First-principles data

Compound & Space group & System & Method & Remark & Energy of formation [eV] \\
\hline
TaMo$_4$Si$_3$ & #15 & neutral silicon-site vacancy (next to 8 Mo and 2 Si), 32-atom cell, μ$_i$ = μ$_i$(pure element) & optB88-vdW & doubtful: it includes the strain energy of another functional's geometry & 1.8 \\
PtNi4CuAl6 & P4mm & neutral Ni vacancy (site 3 of 4), 24-atom cell, from the pure elements & MACE-MPA-0 (machine-learned potential) & - & 0.9 \\
Ca$_4$Mg & #87 & neutral magnesium-site vacancy, 25-atom host supercell, Ca-rich regime & SG4 & doubtful: it includes the strain energy of another functional's geometry & 0.7 \\
pyrite-type ruthenium diselenide & - & neutral selenium-site vacancy, 24-atom host supercell, Se-rich regime & LDA & doubtful: it includes the strain energy of another functional's geometry & 4.4 \\
NbN (niobium nitride) & #189 & neutral nitrogen-site vacancy, 36-atom host supercell, N-rich regime & PET-MAD-S 1.6 (machine-learned potential) & - & 2.9 \\
V$_7$Rh & #229 & neutral vanadium-on-rhodium antisite, 32-atom host supercell, Rh-rich regime & PBEsol & - & 1.4 \\
YPtAu2 & I-4m2 & neutral Pt-on-Y antisite, 36-atom cell, from the pure elements & HSE06 & doubtful: it includes the strain energy of another functional's geometry & 3.4 \\
ordered AlP$_{0.4}$Sb$_{0.6}$ & #119 & neutral copper interstitial defect, 50-atom cell, μ$_i$ = μ$_i$(pure element) & HSE06 & doubtful: it includes the strain energy of another functional's geometry & 1.6 \\
Ba$_2$CuWO$_6$ & #139 & neutral native oxygen interstitial, 30-atom cell, μ$_i$ = μ$_i$(pure element) & PBEsol & - & 1.8 \\
InAl5N4As2 & R3 & neutral As vacancy (next to 4 Al), 48-atom cell, from the pure elements & HSE06 & doubtful: it includes the strain energy of another functional's geometry & 3.5 \\
ordered W$_{0.75}$Mo$_{0.25}$Se$_{1.5}$Te$_{0.5}$ & #44 & neutral molybdenum-on-tungsten antisite (next to 6 Se), 24-atom cell, μ$_i$ = μ$_i$(pure element) & rVV10 & - & -0.4 \\
Ca$_2$LaAlN & #123 & neutral lanthanum-on-calcium antisite, 30-atom cell, μ$_i$ = μ$_i$(pure element) & SevenNet-l3i5 (machine-learned potential) & - & -0.4 \\